Calculated properties

compound; symmetry; system; functional; remark; result
MnHfF₆; Fm3̄m; v_Hf (q = 0), cell size N_atoms = 32; DFT-r2SCAN; -; "total spin moment per cell 16 μ_B; largest on-site spin moment 4.207 μ_B"
Ba4SeTe3; Pmmm; Bi substituting for Te (site 2 of 2), 1 in 12; DFT-PBEsol; -; "total spin moment per cell 1 μ_B; largest on-site spin moment 0.453 μ_B"
Mo₄S₅Te₃; Pm; Bi_Te (site 1 of 3), 1 in every 6 substituted; DFT (LDA); doubtful: the moment doesn't fit the electron count, so bands are partly filled on this k-mesh; "total spin moment per cell 0.706 μ_B; largest on-site spin moment 0.193 μ_B"
molybdenite (MoS₂); P6₃/mmc; Gd_Mo, 1 in every 8 substituted; rVV10; doubtful; "total spin moment per cell 4.938 μ_B; largest on-site spin moment 6.764 μ_B"
BaMg₂FeH₈; P3̄m1; v_H (q = 0) (1-fold site), cell size N_atoms = 36; r²SCAN+rVV10; -; "total spin moment per cell 1 μ_B; largest on-site spin moment 0.418 μ_B"
Y₄Al₂O₉; P2₁/c; v_Y (q = 0) (site 4 of 4), cell size N_atoms = 60; MVS; -; "total spin moment per cell 2.96 μ_B; largest on-site spin moment 0.692 μ_B"
zinc-blende AlN; -; Ag_Al, 1 in every 27 substituted; DFT-HSE06; -; "total spin moment per cell 2 μ_B; largest on-site spin moment 0.359 μ_B"
NiAs-type MgTe; P63/mmc; Ge substituting for Te, 1 in 24; TM; -; "total spin moment per cell 1.996 μ_B; largest on-site spin moment 0.481 μ_B"
In₅Ga₃Te₂Se₆; P3m1; In_Se (q = 0) (site 5 of 6), cell size N_atoms = 48; DFT (LDA); doubtful: the moment doesn't fit the electron count, so bands are partly filled on this k-mesh; "total spin moment per cell 0.750 μ_B; largest on-site spin moment 0.199 μ_B"
CrPt2Pd; P4/mmm; Mn substituting for Cr, 1 in 8; DFT-HSE06; doubtful; total spin moment per cell 23.05 μ_B
Ti₅Pt₄NiGe₅; Cm; v_Ge (q = 0) (site 2 of 5), cell size N_atoms = 45; DFT-r2SCAN; -; "total spin moment per cell 2 μ_B; largest on-site spin moment 0.275 μ_B"
Cs₂AlF₅; P4/mmm; Si_Al, 1 in every 4 substituted; r²SCAN+rVV10; doubtful; "total spin moment per cell 0.111 μ_B; largest on-site spin moment 0.001 μ_B"
cubic InP; F4̄3m; Ni_In, 1 in every 16 substituted; DFT-PBEsol; doubtful: the moment doesn't fit the electron count, so bands are partly filled on this k-mesh; "total spin moment per cell 1.692 μ_B; largest on-site spin moment 0.681 μ_B"
ZrSSe; P6₃mc; Bi_S, 1 in every 8 substituted; rVV10; doubtful; "total spin moment per cell 0.444 μ_B; largest on-site spin moment 0.137 μ_B"
CdHgC₄N₄S₄; I4̄; P_S, dopant: P, 8.33%; DFT-PBEsol; doubtful: the cell isn't fully relaxed; "total spin moment per cell 1 μ_B; largest on-site spin moment 0.212 μ_B"
Ruddlesden-Popper Ba₂ZrO₄; -; Ge_O (next to 1 Zr), 1 in every 20 substituted; r²SCAN+rVV10; -; "total spin moment per cell 2 μ_B; largest on-site spin moment 0.881 μ_B"
Cd₃HgZn₄Te₈; R3m; Ga_Zn (site 2 of 4), 1 in every 12 substituted; BEEF-vdW; doubtful: the moment doesn't fit the electron count, so bands are partly filled on this k-mesh; "total spin moment per cell 0.669 μ_B; largest on-site spin moment 0.124 μ_B"
ScHfTaO₆; P4₂nm; v_Hf (q = 0), cell size N_atoms = 36; r²SCAN+D3(BJ); -; "total spin moment per cell 4 μ_B; largest on-site spin moment 1.056 μ_B"
WSnS4; P-3m1; neutral S-on-W antisite, 48-atom cell; r²SCAN+rVV10; doubtful: the moment doesn't fit the electron count, so bands are partly filled on this k-mesh; "total spin moment per cell 1.067 μ_B; largest on-site spin moment 0.146 μ_B"
Be1 Te2 Zn1; I-42d, #122; zinc-site boron, substituted fraction x = 1/8; DFT-r2SCAN; doubtful; "total spin moment per cell 0.111 μ_B; largest on-site spin moment 0.039 μ_B"
β-ZnMoO₄; -; Ge_O (2-fold site), dopant: Ge, 6.25%; r²SCAN+D3(BJ); -; total spin moment per cell 2 μ_B
Li₄Ca₂MgSi₂N₆; C2/m; Pb_Li, 1 in every 12 substituted; DFT (LDA); -; "total spin moment per cell 1 μ_B; largest on-site spin moment 0.336 μ_B"
Ag2Al2S3Se; C2; P substituting for S (site 1 of 2), 1 in 12; r²SCAN+rVV10; -; "total spin moment per cell 1 μ_B; largest on-site spin moment 0.289 μ_B"
Sc₂ZnSnN₄; Pm; v_Sn (q = 0), cell size N_atoms = 32; mBEEF; doubtful; total spin moment per cell 2 μ_B
TlAlI₄; P2₁/c; v_I (q = 0) (site 2 of 4), cell size N_atoms = 24; DFT (LDA); -; "total spin moment per cell 1 μ_B; largest on-site spin moment 0.688 μ_B"
GaTaO4; Pnc2; neutral Ga vacancy, 24-atom cell; r²SCAN+D3(BJ)-ATM; -; "total spin moment per cell 3 μ_B; largest on-site spin moment 0.705 μ_B"
TeOSe; P2₁/m; Sb_Se, 1 in every 8 substituted; DFT-PBEsol; -; "total spin moment per cell 1 μ_B; largest on-site spin moment 0.662 μ_B"
In7P4As3; Cm; neutral In vacancy (site 1 of 7), 42-atom cell; DFT-PBEsol; doubtful; "total spin moment per cell 0.222 μ_B; largest on-site spin moment 0.038 μ_B"
SrI₂; R3̄m; Se_I (site 2 of 2), 1 in every 16 substituted; optB86b-vdW; -; "total spin moment per cell 1 μ_B; largest on-site spin moment 0.448 μ_B"
Mg₂SiO₄; Cmc2₁; Sb_Si, 1 in every 6 substituted; DFT-PBEsol; -; "total spin moment per cell 0.996 μ_B; largest on-site spin moment 0.154 μ_B"
CuInTe2; I-42d; Co substituting for Cu, 1 in 8; DFT-r2SCAN; doubtful: the moment doesn't fit the electron count, so bands are partly filled on this k-mesh; "total spin moment per cell 2.25 μ_B; largest on-site spin moment 2.040 μ_B"
Bi₂Al₄O₉; Pbam; Ti_Bi, 1 in every 4 substituted; PBEsol+SOC; -; "total spin moment per cell 0.995 μ_B; largest on-site spin moment 0.749 μ_B; magnitude of the largest atomic orbital magnetic moment 0.043 μ_B"